DFT results

Formula & Symmetry & Case & Theory & Remark & Result \\
\hline
intermetallic PtAg$_{3}$Zn$_{4}$ & #123 & (1 1 0) surface plane, t$_{film}$ = 10.2 Å & r2SCAN & doubtful & N(E) within ~0.2 eV of E$_{F}$ 0.352 states/eV per atom \\
intermetallic Cu$_{8}$Sn & #139 & (0 0 1) surface plane, t$_{film}$ = 7.4 Å & PBEsol & doubtful: the k-mesh, or the interpolation on it, may be too coarse & N(E) within ~0.2 eV of E$_{F}$ 0.237 states/eV per atom \\
CaRuAsF & P4/nmm & (100) surface, 6.0 Å film & vdW-DF & - & N(E) within ~0.2 eV of E$_{F}$ 0.540 states/eV per atom \\
AuBi$_{2}$Sb (gold bismuth antimonide) & #166 & - & PBEsol & - & N(E) within ~0.2 eV of E$_{F}$ 0.465 states/eV per atom; average electron speed at the Fermi level 12.04 10⁵ m/s \\
Fr2TaCl6 & Fm-3m & - & HSE06 & - & N(E) within ~0.2 eV of E$_{F}$ 1.229 states/eV per atom \\
VMoMnFeAl & R3m & - & HSE06 & - & N(E) within ~0.2 eV of E$_{F}$ 0.377 states/eV per atom \\
CaRhSi (calcium rhodium silicide) & #129 & (1 0 0) surface plane, t$_{film}$ = 6.1 Å & rev-vdW-DF2 & doubtful & N(E) within ~0.2 eV of E$_{F}$ 0.670 states/eV per atom \\
Pt2GeSi2 & P21/m & - & HSEsol+SOC & - & N(E) within ~0.2 eV of E$_{F}$ 0.262 states/eV per atom \\
intermetallic HfIrCuAl & #216 & - & vdW-DF-cx & - & N(E) within ~0.2 eV of E$_{F}$ 0.596 states/eV per atom; average electron speed at the Fermi level 4.197 10⁵ m/s \\
Ag3Cu & P-6m2 & (11-20) surface, 8.4 Å film & HSEsol & - & N(E) within ~0.2 eV of E$_{F}$ 0.215 states/eV per atom \\
HfPtCuIn & F-43m & (110) surface, 9.1 Å film & HSE06 & doubtful & N(E) within ~0.2 eV of E$_{F}$ 0.354 states/eV per atom \\
B2 PtAl & - & - & vdW-DF-cx & - & N(E) within ~0.2 eV of E$_{F}$ 0.338 states/eV per atom; average electron speed at the Fermi level 9.224 10⁵ m/s \\
Zr$_{2}$InN (zirconium indium nitride) & #63 & (0 0 1) surface plane, t$_{film}$ = 4.6 Å & HSEsol & - & N(E) within ~0.2 eV of E$_{F}$ 0.356 states/eV per atom \\
SrPd4Si2 & P42/mnm & (001) surface, 7.5 Å film & HSE06 & - & N(E) within ~0.2 eV of E$_{F}$ 0.286 states/eV per atom \\
Cr3C2 & R-3c & (0001) surface, 4.5 Å film & r2SCAN & doubtful & N(E) within ~0.2 eV of E$_{F}$ 0.704 states/eV per atom; spin polarization near the Fermi level -3.87 %; largest local spin magnetic moment μ$_{spin}$ 0.881 μB \\
intermetallic PdAgZn$_{2}$ & #225 & - & r2SCAN & - & N(E) within ~0.2 eV of E$_{F}$ 0.290 states/eV per atom; average electron speed at the Fermi level 12.25 10⁵ m/s \\